First-principles data

Calculations on Mg3ZnSeTe3 in Cm ((100) biaxial strain, ε = -1.5%) with DFT-r2SCAN yield an energy relative to the unstrained cell of 3.479 meV/atom and a mean in-plane stress, positive in tension of -1.238 GPa.
With DFT-r2SCAN, we obtain for sinoite (Si2N2O) ((001) biaxial strain, ε = +4.5%) an energy relative to the unstrained cell of 57.05 meV/atom and a mean in-plane stress, positive in tension of 17.08 GPa.
Calculations on Mg2SSe in P-4m2 (uniaxial [001] strain of -2.4%) with DFT-PBEsol yield an energy relative to the unstrained cell of 1.011 meV/atom and a uniaxial stress, positive in tension of -0.521 GPa.
With PET-OMAD-S (machine-learned potential), we obtain for ZrRhNiCu in Pmmm (uniaxial [001] strain of +3%) an energy relative to the unstrained cell of 7.566 meV/atom and a uniaxial stress, positive in tension of 5.581 GPa.
Calculations on monoclinic Cu2SiS3 in Cc ((001) biaxial strain, ε = +3%) with CHGNet 0.3.0 (machine-learned potential) yield an energy relative to the unstrained cell of 7.072 meV/atom and a mean in-plane stress, positive in tension of 2.196 GPa.
With DFT-HSE06, we obtain for Sn3SiGe4 in Amm2 (+1% equibiaxial strain in (100), other strain components zero) an energy relative to the unstrained cell of 2.445 meV/atom and a mean in-plane stress, positive in tension of 1.396 GPa.
With DFT-HSE06, we obtain for Sb4AlNAs4 in I-4 (uniaxial [110] strain of +0.5%) an energy relative to the unstrained cell of 0.077 meV/atom and a uniaxial stress, positive in tension of 0.203 GPa.
With non-SCC DFTB (tight binding), we obtain for 15R-SiC ((11-20) biaxial strain, ε = +0.8%) an energy relative to the unstrained cell of 2.037 meV/atom and a mean in-plane stress, positive in tension of 3.751 GPa.
With DFT (LDA), we obtain for Mg4Se3Te in Cm (uniaxial [010] strain of -0.5%) an energy relative to the unstrained cell of 0.087 meV/atom and a uniaxial stress, positive in tension of -0.201 GPa.
Calculations on zinc-blende MgSe (+2.4% shear, axes [001] and [110]) with WC yield an energy relative to the unstrained cell of 1.034 meV/atom and a shear stress of 0.528 GPa.
With AM05, we obtain for MgTl2SiTe4 in I-42m (uniaxial [100] strain of +1.5%) an energy relative to the unstrained cell of 0.486 meV/atom and a uniaxial stress, positive in tension of 0.337 GPa.
Calculations on B2PSb in R3m (+4.5% equibiaxial strain in (0001), other strain components zero) with DFT-r2SCAN yield an energy relative to the unstrained cell of 55.82 meV/atom and a mean in-plane stress, positive in tension of 12.16 GPa.
Calculations on Se2S in C2 (+1% equibiaxial strain in (010), other strain components zero) with r2SCAN+D3(BJ) (remark: doubtful: it relaxed to a cell whose proportions differ from the given one's by over 8%) yield an energy relative to the unstrained cell of 1.215 meV/atom and a mean in-plane stress, positive in tension of 0.729 GPa.
Calculations on KNaBa2Br6 in R3 (+1.5% equibiaxial strain in (0001), other strain components zero) with PET-OMat-S (machine-learned potential) yield an energy relative to the unstrained cell of 1.901 meV/atom and a mean in-plane stress, positive in tension of 0.469 GPa.
Calculations on Cd2SSe in P-4m2 ((110) biaxial strain, ε = +4.5%) with DFT-r2SCAN yield an energy relative to the unstrained cell of 13.07 meV/atom and a mean in-plane stress, positive in tension of 1.699 GPa.
Calculations on C in R-3m (+1.2% shear, axes [1-100] and [0001]) with r2SCAN+rVV10 (remark: doubtful: the cell may not be fully relaxed) yield an energy relative to the unstrained cell of -0.026 meV/atom and a shear stress of -0.044 GPa.
Calculations on B2NP in P3m1 ((11-20) biaxial strain, ε = -1.5%) with GFN1-xTB (tight binding) yield an energy relative to the unstrained cell of 7.566 meV/atom and a mean in-plane stress, positive in tension of -9.252 GPa.
With PET-OMat-S+D3(BJ) (machine-learned potential), we obtain for MgMoN2 in P63/mmc (+0.8% uniaxial strain along [11-20]) an energy relative to the unstrained cell of 0.908 meV/atom and a uniaxial stress, positive in tension of 3.974 GPa.
With DFT-r2SCAN, we obtain for Ba4N2HI in R-3m (uniaxial [0001] strain of +0.75%) an energy relative to the unstrained cell of 0.251 meV/atom and a uniaxial stress, positive in tension of 0.385 GPa.
With DFT-PBEsol, we obtain for Al2PSb in P3m1 (+3% equibiaxial strain in (0001), other strain components zero) an energy relative to the unstrained cell of 20.41 meV/atom and a mean in-plane stress, positive in tension of 4.185 GPa.
Calculations on NiSi2P3 in Imm2 (uniaxial [100] strain of +3%) with DFT-HSE06 (remark: doubtful) yield an energy relative to the unstrained cell of 7.479 meV/atom.
With DFT-PBEsol, we obtain for GaAl5SbAs5 in P3m1 (-3% biaxial strain in the (0001) plane) an energy relative to the unstrained cell of 21.36 meV/atom and a mean in-plane stress, positive in tension of -4.997 GPa.
With DFT (LDA), we obtain for rhombohedral Bi2Se3 (uniaxial [11-20] strain of -1.2%) an energy relative to the unstrained cell of 0.860 meV/atom and a uniaxial stress, positive in tension of -0.841 GPa.
With MACE-MPA-0 (machine-learned potential), we obtain for TiAu2 in I4/mmm ((100) biaxial strain, ε = +1.2%) an energy relative to the unstrained cell of 2.868 meV/atom and a mean in-plane stress, positive in tension of 2.169 GPa.
Calculations on GeSi2 in P-3m1 ((0001) biaxial strain, ε = -1.5%) with SCAN+rVV10 yield an energy relative to the unstrained cell of 7.074 meV/atom and a mean in-plane stress, positive in tension of -3.638 GPa.
Calculations on Ti4RuPd in P4/mmm ((001) biaxial strain, ε = -3%) with MS-PBEl yield an energy relative to the unstrained cell of 23.88 meV/atom and a mean in-plane stress, positive in tension of -6.558 GPa.
Calculations on HgO in P3221 (+2.4% uniaxial strain along [0001], other dimensions held) with r2SCAN+D3(BJ) yield an energy relative to the unstrained cell of 2.106 meV/atom and a uniaxial stress, positive in tension of 1.716 GPa.
Calculations on K2CaCl4 in C2/m ((010) biaxial strain, ε = +2%) with MACE-MPA-0 (machine-learned potential) yield an energy relative to the unstrained cell of 2.064 meV/atom and a mean in-plane stress, positive in tension of 0.507 GPa.
Calculations on BeHg2ZnTe4 in R3m (+2.4% equibiaxial strain in (10-10), other strain components zero) with DFT-r2SCAN yield an energy relative to the unstrained cell of 11.38 meV/atom and a mean in-plane stress, positive in tension of 2.361 GPa.
With DFT-HSE06, we obtain for In3GaSbAs3 in Amm2 (+3.6% equibiaxial strain in (100), other strain components zero) an energy relative to the unstrained cell of 30.95 meV/atom and a mean in-plane stress, positive in tension of 4.023 GPa.
Calculations on Mg2CdZnO4 in P4mm (-4.5% equibiaxial strain in (001), other strain components zero) with MACE-MPA-0+D3(BJ) (machine-learned potential) yield an energy relative to the unstrained cell of 58.38 meV/atom and a mean in-plane stress, positive in tension of -21.74 GPa.
Calculations on Sc2Se2Te in Immm ((100) biaxial strain, ε = +0.5%) with DFT-PBEsol yield an energy relative to the unstrained cell of 0.307 meV/atom and a mean in-plane stress, positive in tension of 0.547 GPa.